Relaxed structures from a DFT study of an O vacancy near the interface of SiO2 on the polar faces of Al0.25Ga0.75N

They can include metastable forms and reference structures, such as a clean host or a free molecule. Learned potentials proposed many of the starting structures, and made any amorphous part.

A periodic cell (Al20Ga59H6N75O72Si33, charge +2), relaxed in r2SCAN:
265
Lattice="11.4786 0 0 -0.4415 11.4701 0 0.8757 -0.6175 24.9292" pbc="T T T"
N 2.274 8.828 0.432
N 8.476 7.184 0.479
N 4.595 11.048 0.568
N 9.378 4.15 0.654
N 6.226 4.887 0.731
N 3.276 5.706 0.697
N 0.138 6.436 0.683
N 5.405 7.921 0.665
N 1.008 3.383 0.833
N 10.73 9.558 0.822
N 7.757 10.31 0.804
N 1.847 0.4 0.856
N 10.346 1.13 0.915
N 7.198 1.893 0.85
N 4.106 2.69 0.951
Ga 8.012 5.404 1.239
Ga 10.274 7.707 1.218
Ga 4.07 9.285 1.201
Ga 6.766 0.074 1.329
Ga 3.715 0.838 1.296
Ga 11.128 4.689 1.321
Ga 1.899 7.017 1.251
Ga 7.192 8.509 1.297
Al 1.024 10.053 1.276
Ga 8.981 2.388 1.389
Ga 2.757 3.968 1.416
Al 4.996 6.164 1.361
Al 9.456 10.846 1.412
Al 0.566 1.648 1.45
Ga 5.886 3.16 1.487
N 8.001 5.439 3.223
N 1.939 7.001 3.238
N 10.242 7.711 3.195
N 7.124 8.475 3.239
N 4.07 9.213 3.203
N 1.065 9.972 3.191
N 6.737 0.077 3.279
N 3.689 0.843 3.271
N 0.591 1.635 3.312
N 8.935 2.399 3.33
N 2.772 3.989 3.349
N 11.133 4.681 3.265
N 4.972 6.207 3.261
N 9.406 10.784 3.286
N 5.873 3.196 3.399
Al 5.388 7.975 3.846
Ga 10.741 9.491 3.843
Ga 1.913 0.317 3.862
Ga 10.283 1.116 3.901
Ga 7.171 1.862 3.947
Ga 4.085 2.644 3.926
Ga 0.994 3.43 3.928
Ga 9.356 4.202 3.906
Al 6.284 4.965 3.903
Al 3.227 5.738 3.894
Ga 0.13 6.47 3.853
Ga 8.479 7.211 3.868
Al 2.345 8.746 3.863
Ga 7.621 10.264 3.89
Ga 4.536 11.008 3.893
N 1.89 0.326 5.817
N 10.265 1.103 5.837
N 6.28 4.958 5.802
N 3.187 5.745 5.802
N 0.144 6.436 5.833
N 8.475 7.228 5.823
N 5.369 8.01 5.761
N 2.357 8.721 5.798
N 10.72 9.496 5.798
N 7.569 10.295 5.848
N 7.142 1.825 5.888
N 4.068 2.635 5.873
N 0.949 3.438 5.862
N 9.397 4.204 5.857
N 4.549 10.991 5.867
Ga 0.558 1.618 6.429
Ga 8.93 2.389 6.43
Ga 2.736 3.946 6.436
Al 11.135 4.686 6.436
Al 1.879 6.967 6.408
Ga 10.253 7.714 6.423
Al 4.096 9.236 6.424
Ga 1.006 10.01 6.419
Ga 9.371 10.775 6.405
Al 6.713 0.072 6.455
Ga 3.658 0.827 6.451
Ga 5.851 3.173 6.468
Ga 8.033 5.448 6.495
Ga 4.966 6.23 6.48
Ga 7.132 8.49 6.465
N 11.128 4.655 8.329
N 1.872 6.946 8.327
N 4.126 9.201 8.347
N 9.357 10.766 8.347
N 6.694 0.086 8.358
N 3.617 0.863 8.429
N 0.576 1.577 8.377
N 8.918 2.376 8.356
N 5.809 3.208 8.435
N 2.76 3.903 8.382
N 10.213 7.725 8.377
N 7.086 8.459 8.436
N 0.995 10.065 8.409
N 7.979 5.422 8.457
N 5.008 6.221 8.484
Al 1.873 0.365 8.946
Ga 10.243 1.095 8.938
Al 4.064 2.662 8.922
Ga 0.063 6.441 8.94
Ga 2.336 8.741 8.893
Ga 7.152 1.886 8.993
Ga 0.978 3.382 9.006
Ga 9.359 4.151 9.002
Ga 3.222 5.669 9.014
Ga 10.663 9.502 8.967
Ga 7.584 10.262 8.97
Ga 4.509 10.999 8.999
Al 6.269 4.929 9.114
Ga 8.451 7.213 9.084
Al 5.382 7.977 9.119
N 4.023 2.68 10.784
N 1.866 0.367 10.909
N 10.233 1.108 10.857
N 7.199 1.883 10.942
N 9.374 4.089 10.927
N 11.579 6.46 10.886
N 2.289 8.706 10.87
N 7.598 10.27 10.898
N 0.946 3.296 10.958
N 3.148 5.712 11.017
N 8.472 7.212 11.04
N 10.669 9.533 10.967
N 4.454 10.957 11.02
N 6.262 4.907 11.098
N 5.319 8.026 11.1
Al 1.821 6.952 11.19
Ga 0.982 10.027 11.228
Ga 3.679 0.911 11.303
Ga 6.706 0.099 11.512
Al 0.475 1.545 11.523
Al 8.949 2.352 11.533
Ga 11.145 4.638 11.512
Ga 9.333 10.822 11.46
Ga 5.779 3.056 11.554
Ga 2.692 3.869 11.644
Ga 8.112 5.384 11.658
Ga 4.924 6.197 11.749
Ga 10.256 7.716 11.71
Ga 7.167 8.52 11.676
Al 3.938 9.225 11.709
O 5.205 2.096 13.075
O 11.681 1.024 13.169
O 9.245 2.158 13.243
H 2.743 3.801 13.171
H 10.494 7.861 13.215
O 6.89 -0.076 13.284
O 11.32 4.934 13.303
O 3.168 9.08 13.307
O 8.641 5.248 13.411
O 7.478 8.915 13.461
O 4.867 6.123 13.63
O 9.061 11.05 13.698
Si 10.248 1.095 13.91
Si 7.48 10.424 14.018
Si 10.035 5.197 14.211
Si 5.276 2.421 14.637
O 6.311 3.74 14.707
Si 3.312 9.206 14.914
O 3.779 2.816 15.134
Si 4.187 6.297 15.054
O 10.213 6.564 15.131
O 4.331 10.431 15.086
O 2.921 5.319 15.313
O 10.011 4.042 15.397
O 10.568 1.489 15.469
O 3.898 7.799 15.504
O 5.852 1.291 15.637
O 6.986 10.578 15.569
O 1.128 3.286 15.659
O 7.769 6.042 15.732
Si 2.674 3.777 15.804
Si 6.73 4.836 15.762
O 1.962 9.443 15.804
Si 5.937 -0.311 15.925
Si 11.052 2.958 15.953
Si 9.092 6.877 16.222
O 5.371 5.801 16.266
O 8.829 8.455 16.483
O 11.053 9.84 16.769
Si 1.108 9.447 17.184
O 6.723 4.162 17.277
O 3.021 3.727 17.371
Si 9.6 9.54 17.421
O 5.139 10.788 17.449
O 10.764 2.988 17.609
O 9.494 6.236 17.668
O 8.692 10.861 17.774
Si 5.907 5.416 17.956
O 1.113 8.012 17.992
O 1.669 10.591 18.209
Si 9.575 2.955 18.625
Si 3.153 4.533 18.741
O 7.062 6.218 18.748
O 4.582 5.349 18.783
O 1.974 5.61 18.842
O 9.886 8.907 18.886
Si 5.486 -0.334 19.016
Si 8.656 5.883 18.985
Si 8.565 0.017 19.174
O 4.569 0.995 19.189
O 9.068 1.602 19.177
O 8.906 4.244 19.202
Si 1.539 7.107 19.291
O 7.003 0.086 19.388
Si 1.786 -0.388 19.733
O 4.533 9.817 19.822
O 3.282 3.424 19.867
O 2.151 1.152 20.024
O 2.827 7.796 19.967
O 11.248 10.907 20.009
Si 3.601 1.871 20.168
Si 10.09 9.817 20.227
O 9.157 6.582 20.314
O 11.796 6.821 20.341
O 8.758 10.709 20.431
Si 3.372 9.123 20.737
O 2.15 10.185 20.795
Si 10.438 7.138 21.159
O 10.379 8.738 21.36
O 4.356 1.962 21.573
O 5.765 -0.243 22.086
O 3.687 8.676 22.262
Si 5.252 1.167 22.642
O 10.207 6.464 22.629
O 6.181 8.626 23.128
O 5.361 4.184 23.205
O 11.492 4.249 23.248
O 1.576 7.296 23.194
O 10.195 1.914 23.327
O 8.781 4.098 23.325
O 2.759 4.696 23.304
O 6.46 1.931 23.398
O 7.428 6.264 23.371
O 8.181 -0.563 23.534
O 1.541 0.871 23.468
O 4.691 6.598 23.512
O 8.78 8.343 23.477
Si 2.698 8.376 23.548
Ga 5.999 10.356 23.52
O 1.995 9.857 23.641
O 10.321 10.372 23.586
O 4.117 0.646 23.749
Ga 7.025 3.722 23.731
Ga 1.194 5.556 23.669
Si 8.978 6.764 23.675
Si 10.204 3.455 23.769
Si 4.206 5.066 23.824
Si 6.159 7.227 23.817
Ga 11.273 0.605 23.874
Si 2.698 -0.065 24.029
Si 8.852 9.864 23.965
H 1.915 2.75 24.737
H 11.556 9.033 24.73
H 8.028 1.252 24.754
H 5.071 2.127 24.869

A periodic cell (Al20Ga59H6N75O72Si33, charge +2), relaxed in r2SCAN:
265
Lattice="11.4786 0 0 -0.4415 11.4701 0 0.8757 -0.6175 24.9292" pbc="T T T"
N 8.503 7.166 0.431
N 2.29 8.82 0.453
N 4.614 11.037 0.565
N 9.393 4.142 0.658
N 6.24 4.882 0.737
N 3.289 5.703 0.704
N 0.157 6.432 0.687
N 5.423 7.908 0.663
N 7.212 1.885 0.85
N 1.017 3.38 0.836
N 10.739 9.551 0.823
N 7.778 10.294 0.785
N 1.857 0.398 0.863
N 10.356 1.12 0.909
N 4.114 2.688 0.952
Ga 8.027 5.402 1.226
Ga 10.284 7.7 1.203
Ga 4.089 9.277 1.201
Ga 6.787 0.061 1.315
Ga 3.728 0.832 1.282
Ga 11.14 4.686 1.323
Ga 1.913 7.011 1.261
Ga 7.218 8.492 1.269
Al 1.032 10.052 1.274
Al 0.575 1.644 1.448
Ga 8.995 2.38 1.386
Ga 2.765 3.965 1.417
Al 5.009 6.157 1.364
Al 9.466 10.839 1.41
Ga 5.897 3.152 1.485
N 8.007 5.439 3.222
N 1.943 6.996 3.249
N 10.247 7.708 3.189
N 7.134 8.47 3.223
N 4.077 9.211 3.203
N 1.067 9.971 3.192
N 6.746 0.075 3.27
N 3.693 0.843 3.262
N 0.593 1.638 3.313
N 8.941 2.398 3.33
N 11.138 4.679 3.272
N 4.976 6.203 3.268
N 9.411 10.785 3.285
N 5.878 3.194 3.398
N 2.773 3.989 3.352
Al 5.396 7.976 3.834
Ga 10.745 9.489 3.837
Ga 1.917 0.32 3.855
Ga 10.287 1.117 3.904
Ga 7.176 1.861 3.94
Ga 4.086 2.642 3.917
Ga 0.998 3.429 3.936
Ga 9.36 4.199 3.905
Al 6.289 4.962 3.901
Al 3.228 5.734 3.899
Ga 0.13 6.469 3.854
Ga 8.486 7.211 3.861
Al 2.348 8.746 3.859
Ga 7.626 10.261 3.881
Ga 4.54 11.012 3.884
N 1.884 0.334 5.809
N 10.261 1.111 5.844
N 6.276 4.958 5.809
N 3.18 5.74 5.817
N 0.134 6.437 5.843
N 8.476 7.234 5.824
N 5.37 8.017 5.755
N 2.35 8.722 5.792
N 10.716 9.498 5.796
N 7.568 10.301 5.843
N 7.138 1.832 5.882
N 4.061 2.64 5.86
N 0.947 3.443 5.877
N 9.393 4.205 5.864
N 4.544 11.002 5.856
Al 6.708 0.081 6.447
Ga 0.556 1.619 6.44
Ga 8.92 2.39 6.437
Al 11.13 4.687 6.446
Al 1.869 6.971 6.402
Ga 10.251 7.724 6.43
Al 4.087 9.249 6.404
Ga 1.001 10.02 6.412
Ga 9.372 10.78 6.403
Ga 3.648 0.839 6.453
Ga 5.833 3.165 6.466
Ga 2.737 3.931 6.453
Ga 8.031 5.455 6.483
Ga 4.961 6.239 6.462
Ga 7.134 8.5 6.451
N 6.688 0.105 8.343
N 1.85 6.948 8.327
N 4.108 9.219 8.318
N 9.358 10.776 8.346
N 3.598 0.886 8.412
N 0.565 1.585 8.391
N 8.894 2.386 8.373
N 5.779 3.206 8.435
N 2.755 3.886 8.414
N 11.107 4.658 8.353
N 10.205 7.739 8.399
N 7.085 8.475 8.433
N 0.987 10.076 8.392
N 7.965 5.441 8.459
N 4.992 6.241 8.493
Ga 10.233 1.104 8.945
Ga 2.32 8.758 8.874
Al 1.874 0.371 8.975
Ga 7.119 1.898 9.014
Al 4.055 2.641 9.017
Ga 0.964 3.381 9.028
Ga 9.33 4.157 8.996
Ga 3.191 5.667 8.971
Ga 11.524 6.446 8.951
Ga 10.673 9.526 8.988
Ga 7.58 10.29 8.951
Ga 4.482 11.038 8.984
Al 6.248 4.918 9.055
Ga 8.443 7.234 9.081
Al 5.368 8.027 9.065
N 2.274 8.703 10.839
N 1.836 0.369 10.898
N 10.201 1.136 10.864
N 4.027 2.655 10.89
N 11.568 6.454 10.914
N 7.6 10.293 10.873
N 4.445 10.985 10.924
N 7.146 1.909 10.968
N 0.912 3.322 10.994
N 9.293 4.12 10.954
N 6.23 4.922 11.048
N 3.133 5.717 11.005
N 10.672 9.55 10.989
N 8.46 7.224 11.088
N 5.299 8.081 11.094
Al 1.812 6.966 11.162
Ga 0.999 10.046 11.306
Ga 4.916 6.239 11.427
Ga 6.666 0.094 11.459
Al 0.464 1.543 11.524
Al 8.896 2.355 11.535
Ga 11.086 4.644 11.51
Ga 8.025 5.41 11.542
Ga 9.326 10.844 11.483
Ga 3.622 0.868 11.569
Al 3.893 9.338 11.648
Ga 5.75 3.075 11.704
Ga 2.69 3.849 11.683
Ga 10.274 7.746 11.733
Ga 7.157 8.58 11.672
O 6.83 -0.047 13.24
O 11.646 1.079 13.175
O 9.216 2.251 13.244
H 2.672 3.959 13.21
H 10.522 7.903 13.234
O 2.991 9.566 13.169
O 10.799 4.944 13.273
O 3.802 0.902 13.355
O 7.488 8.99 13.435
O 5.563 2.914 13.52
O 9.026 11.123 13.616
O 8.096 5.186 13.836
Si 10.208 1.162 13.884
Si 7.454 10.503 13.997
O 5.435 5.94 14.171
Si 4.64 1.85 14.342
Si 9.743 5.185 14.399
O 3.407 7.557 14.614
Si 3.264 9.184 14.717
Si 6.891 5.683 14.898
O 9.957 6.651 15.05
O 4.669 9.81 15.147
Si 4.165 6.307 15.235
O 3.524 2.605 15.26
O 3.068 5.147 15.401
O 5.475 0.996 15.458
O 10.471 1.527 15.451
O 0.956 3.407 15.493
O 7.46 7.059 15.546
O 9.852 4.088 15.586
O 7.058 10.703 15.562
Si 2.532 3.672 15.86
O 2.142 9.488 15.856
Si 5.473 10.988 15.912
Si 10.968 2.974 15.969
Si 8.953 7.362 16.091
O 6.626 4.756 16.225
O 9.136 8.941 16.276
O 4.917 6.657 16.642
O 11.339 10.135 16.889
Si 1.329 9.519 17.259
Si 5.841 5.566 17.447
Si 9.837 9.861 17.404
O 2.522 3.599 17.465
O 9.263 6.603 17.49
O 5.158 10.758 17.471
O 10.822 2.884 17.629
O 9.375 -0.304 17.81
O 1.229 8.036 17.97
O 4.803 4.666 18.239
O 1.964 10.549 18.351
O 6.934 6.116 18.523
Si 9.593 3.007 18.59
Si 3.248 4.425 18.638
O 8.891 4.366 18.847
Si 8.529 5.994 18.768
O 9.952 9.052 18.803
O 2.374 5.759 18.872
Si 5.572 -0.348 19.038
Si 8.684 0.14 19.23
O 4.683 0.995 19.265
O 9.046 1.766 19.346
Si 1.638 7.137 19.291
O 7.116 0.039 19.354
Si 1.955 -0.332 19.808
O 3.39 3.468 19.901
O 4.643 9.802 19.871
O 2.216 1.242 19.981
O 9.106 6.598 20.127
O 2.727 7.978 20.114
O 11.432 10.855 20.056
Si 3.686 1.912 20.186
O 11.787 6.724 20.188
Si 10.196 9.846 20.208
O 8.916 10.808 20.454
Si 3.458 9.23 20.836
Si 10.411 7.077 20.998
O 2.376 10.428 20.968
O 10.412 8.672 21.261
O 4.369 1.973 21.63
O 5.815 -0.237 22.084
O 3.757 8.729 22.354
O 10.145 6.404 22.471
Si 5.275 1.153 22.662
O 6.246 8.615 23.133
O 5.382 4.18 23.216
O 1.62 7.281 23.189
O 10.225 1.917 23.324
O 8.795 4.09 23.334
O 11.496 4.272 23.26
O 2.779 4.671 23.317
O 6.474 1.919 23.436
O 7.44 6.254 23.354
O 8.85 8.327 23.443
O 8.21 -0.576 23.528
O 1.565 0.869 23.474
O 4.705 6.594 23.514
Ga 6.026 10.342 23.517
Si 9.003 6.738 23.604
Si 2.719 8.372 23.578
O 10.35 10.365 23.556
Ga 7.041 3.714 23.736
Ga 1.227 5.55 23.671
O 1.969 9.831 23.685
O 4.15 0.588 23.762
Si 10.222 3.454 23.773
Si 4.225 5.059 23.828
Si 6.178 7.214 23.814
Ga 11.293 0.597 23.864
Si 8.884 9.846 23.941
Si 2.708 -0.085 24.031
H 1.926 2.747 24.739
H 11.567 9.034 24.731
H 8.038 1.248 24.754
H 5.085 2.133 24.871

A periodic cell (Al20Ga59H6N75O72Si33, charge +1, net moment 1 μB), relaxed in r2SCAN:
265
Lattice="11.4786 0 0 -0.4415 11.4701 0 0.8757 -0.6175 24.9292" pbc="T T T"
N 8.498 7.153 0.424
N 2.288 8.812 0.449
N 4.609 11.028 0.562
N 9.388 4.134 0.665
N 6.232 4.873 0.735
N 3.283 5.695 0.703
N 0.152 6.424 0.682
N 5.417 7.897 0.66
N 7.207 1.876 0.848
N 1.012 3.372 0.832
N 10.736 9.539 0.82
N 7.773 10.279 0.785
N 1.852 0.39 0.86
N 10.352 1.11 0.906
N 4.109 2.681 0.949
Ga 8.021 5.392 1.217
Ga 10.277 7.688 1.194
Ga 4.085 9.268 1.194
Ga 6.784 0.049 1.306
Ga 3.724 0.824 1.272
Ga 11.135 4.679 1.317
Ga 1.907 7.005 1.253
Ga 7.216 8.477 1.259
Al 1.028 10.043 1.262
Al 0.57 1.635 1.44
Ga 8.992 2.37 1.378
Ga 2.76 3.958 1.411
Al 5.004 6.148 1.359
Al 9.462 10.829 1.4
Ga 5.893 3.144 1.479
N 8.001 5.432 3.219
N 1.939 6.989 3.245
N 10.241 7.699 3.183
N 7.129 8.461 3.218
N 4.073 9.203 3.199
N 1.064 9.963 3.184
N 6.742 0.066 3.265
N 3.69 0.835 3.257
N 0.59 1.631 3.307
N 8.937 2.389 3.326
N 2.769 3.982 3.347
N 11.134 4.673 3.268
N 4.971 6.196 3.265
N 9.407 10.776 3.278
N 5.874 3.187 3.394
Ga 1.913 0.311 3.847
Ga 0.126 6.462 3.849
Al 5.392 7.968 3.831
Ga 10.741 9.48 3.829
Ga 10.283 1.108 3.895
Ga 7.172 1.852 3.934
Ga 4.083 2.634 3.912
Ga 0.994 3.422 3.93
Ga 9.355 4.192 3.897
Al 6.285 4.954 3.895
Al 3.225 5.727 3.894
Ga 8.481 7.203 3.857
Al 2.344 8.739 3.853
Ga 7.622 10.252 3.873
Ga 4.537 11.004 3.878
N 1.88 0.326 5.801
N 10.257 1.104 5.835
N 6.272 4.952 5.803
N 3.178 5.734 5.81
N 0.131 6.432 5.838
N 8.472 7.228 5.819
N 5.368 8.009 5.752
N 2.348 8.716 5.785
N 10.713 9.491 5.787
N 7.564 10.293 5.836
N 7.134 1.825 5.876
N 4.057 2.634 5.855
N 0.944 3.437 5.871
N 9.389 4.2 5.857
N 4.541 10.994 5.851
Al 6.705 0.074 6.442
Ga 3.645 0.832 6.448
Ga 0.553 1.613 6.432
Ga 8.916 2.385 6.43
Ga 2.734 3.927 6.449
Al 11.125 4.682 6.441
Al 1.867 6.965 6.397
Ga 10.247 7.719 6.427
Al 4.085 9.241 6.402
Ga 0.998 10.013 6.407
Ga 9.369 10.772 6.396
Ga 5.83 3.16 6.464
Ga 8.027 5.45 6.481
Ga 4.958 6.232 6.462
Ga 7.13 8.492 6.452
N 6.686 0.099 8.337
N 11.102 4.654 8.345
N 1.852 6.943 8.318
N 4.106 9.211 8.315
N 9.356 10.769 8.335
N 3.596 0.88 8.404
N 0.563 1.579 8.38
N 8.891 2.382 8.363
N 5.776 3.204 8.431
N 2.752 3.885 8.41
N 10.2 7.736 8.393
N 7.082 8.467 8.433
N 0.984 10.069 8.383
N 7.96 5.438 8.451
N 4.99 6.234 8.489
Ga 10.229 1.097 8.936
Ga 11.525 6.444 8.942
Ga 2.317 8.752 8.874
Al 1.871 0.363 8.968
Ga 7.116 1.893 9.01
Al 4.053 2.637 9.011
Ga 0.96 3.376 9.02
Ga 9.322 4.155 8.994
Ga 3.193 5.664 8.978
Ga 10.669 9.523 8.991
Ga 7.58 10.284 8.951
Ga 4.48 11.031 8.98
Al 6.247 4.916 9.067
Ga 8.441 7.225 9.089
Al 5.365 8.018 9.072
N 10.198 1.13 10.846
N 2.272 8.699 10.836
N 1.833 0.364 10.884
N 4.023 2.651 10.88
N 9.285 4.118 10.943
N 11.571 6.455 10.895
N 7.601 10.29 10.867
N 4.443 10.979 10.917
N 7.142 1.906 10.96
N 0.908 3.316 10.983
N 3.136 5.716 11.009
N 10.669 9.551 10.987
N 6.231 4.919 11.054
N 8.46 7.215 11.09
N 5.296 8.073 11.098
Al 1.811 6.963 11.168
Ga 0.997 10.044 11.314
Ga 6.665 0.09 11.453
Al 0.458 1.536 11.514
Al 8.897 2.35 11.522
Ga 11.081 4.642 11.489
Ga 4.92 6.232 11.47
Ga 9.324 10.846 11.502
Ga 3.617 0.864 11.561
Ga 8.026 5.402 11.592
Ga 5.744 3.069 11.706
Ga 2.685 3.842 11.678
Ga 10.276 7.74 11.735
Ga 7.159 8.578 11.671
Al 3.89 9.335 11.652
O 6.822 -0.047 13.23
O 11.642 1.048 13.151
O 9.229 2.249 13.219
H 2.664 3.947 13.203
O 10.79 5.027 13.223
H 10.54 7.917 13.23
O 2.98 9.569 13.166
O 3.778 0.897 13.343
O 7.483 8.995 13.429
O 5.535 2.905 13.515
O 9.017 11.126 13.596
O 8.082 5.219 13.772
Si 10.215 1.168 13.888
Si 7.447 10.507 13.995
O 5.415 5.955 14.119
Si 4.606 1.846 14.344
Si 9.745 5.206 14.375
O 3.386 7.55 14.59
Si 3.257 9.178 14.717
Si 6.874 5.695 14.862
O 9.94 6.664 15.041
O 4.669 9.798 15.135
O 3.48 2.596 15.245
Si 4.142 6.294 15.211
O 5.441 0.981 15.447
O 10.476 1.519 15.438
O 3.047 5.131 15.367
O 0.911 3.411 15.503
O 9.826 4.071 15.494
O 7.453 7.053 15.526
O 7.047 10.708 15.554
Si 2.483 3.665 15.854
O 2.146 9.485 15.86
Si 5.463 10.982 15.913
Si 10.917 2.976 16.029
Si 8.94 7.334 16.121
O 6.593 4.751 16.164
O 9.111 8.913 16.314
O 4.903 6.646 16.606
O 11.328 10.101 16.863
Si 1.313 9.501 17.258
Si 5.842 5.557 17.415
Si 9.831 9.843 17.425
O 2.512 3.6 17.457
O 9.25 6.54 17.487
O 5.145 10.748 17.467
O 10.715 2.932 17.634
O 9.377 -0.337 17.839
O 1.239 8.008 17.95
O 4.797 4.656 18.196
Si 9.188 2.897 18.27
O 1.934 10.526 18.362
O 6.923 6.119 18.48
Si 3.251 4.416 18.624
Si 8.52 5.904 18.777
O 10.013 9.032 18.815
O 8.855 4.336 18.949
O 2.393 5.755 18.887
Si 5.598 -0.369 19.041
Si 8.711 0.175 19.265
O 4.704 0.973 19.275
Si 1.622 7.119 19.285
O 7.134 -0.021 19.365
O 9.093 1.744 19.416
Si 1.945 -0.335 19.819
O 3.422 3.455 19.883
O 4.639 9.778 19.864
O 2.228 1.235 19.971
O 9.065 6.633 20.108
O 2.689 7.981 20.123
O 11.437 10.844 20.115
Si 3.698 1.898 20.171
O 11.771 6.709 20.173
Si 10.197 9.83 20.226
O 8.908 10.762 20.473
Si 3.448 9.224 20.824
Si 10.381 7.059 20.965
O 2.391 10.44 20.976
O 10.416 8.648 21.277
O 4.36 1.966 21.632
O 5.811 -0.244 22.084
O 3.752 8.72 22.348
O 10.133 6.381 22.454
Si 5.269 1.148 22.654
O 6.239 8.606 23.137
O 5.375 4.17 23.219
O 1.615 7.273 23.194
O 11.499 4.248 23.278
O 2.772 4.662 23.32
O 6.466 1.91 23.441
O 10.195 1.899 23.356
O 8.792 4.096 23.358
O 7.428 6.239 23.351
O 8.838 8.307 23.448
O 1.557 0.862 23.477
O 4.698 6.586 23.514
Ga 6.023 10.334 23.506
O 7.765 10.882 23.538
Si 8.998 6.715 23.584
Si 2.717 8.364 23.567
O 10.348 10.346 23.571
Ga 7.037 3.704 23.724
Ga 1.216 5.542 23.657
O 1.963 9.821 23.689
O 4.146 0.579 23.763
Si 10.215 3.442 23.775
Si 4.217 5.051 23.826
Si 6.173 7.202 23.809
Ga 11.284 0.583 23.852
Si 8.878 9.827 23.937
Si 2.704 -0.093 24.025
H 1.919 2.742 24.735
H 11.562 9.021 24.727
H 8.035 1.24 24.751
H 5.084 2.126 24.867
